{"formula": "USn3", "sg": "Pm-3m", "case": "(111) surface, 7.9 Å film", "observed": "bulk USn3 (Pm-3m): band gap = 0 eV (a metal, no gap)", "xc": "HSE06", "remark": "not the ground state", "theoretical band gap Eg [eV]": 0.00}
{"formula": "ZrV2Ga4", "sg": "I4/mmm, tetragonal", "case": "(101)-oriented surface, thickness t = 12.0 Å", "xc": "PBEsol", "work function [eV]": 4.67}
{"formula": "Ta2VRh", "sg": "P42/mmc, tetragonal", "case": "W substitutional on Ta, 1 in every 16 substituted", "xc": "HSE06", "N(E) within ~0.4 eV of EF [states/eV per atom]": 0.585}
{"formula": "PdCoGe", "sg": "P-62m, hexagonal", "case": "neutral vacant Ge site (next to 3 Co, 2 Ge and 6 Pd), relative to the pure elements, supercell of 27 atoms", "xc": "r2SCAN", "remark": "not the ground state", "formation energy [eV]": 0.69}
{"formula": "WMoRh2Co4", "sg": "Amm2", "case": "neutral Rh-on-W antisite, 32-atom cell", "xc": "r²SCAN+rVV10", "N(E) within ~0.4 eV of EF [states/eV per atom]": 0.723, "spin polarization near EF [%]": -7.51, "total spin moment ms of the cell [Bohr magnetons]": 18.8, "largest local spin magnetic moment μ_spin [Bohr magnetons]": 1.550}
{"formula": "ZrAu2Ga", "case": "thin film exposing the (110) face, approximately 9 Å thick, with Cu on the outermost Au sites", "xc": "PBEsol", "work function [eV]": 4.44}
{"formula": "Sc6ZnAl5", "sg": "Cmmm, orthorhombic", "case": "neutral vacant Sc site (14-fold site), relative to the pure elements, supercell of 36 atoms", "xc": "PBEsol", "formation energy [eV]": 1.83}
{"formula": "In2Ga2TeSe2S", "sg": "Pm", "xc": "PET-OMAD-S+D3(BJ) (machine-learned potential)", "K0 [GPa]": 34}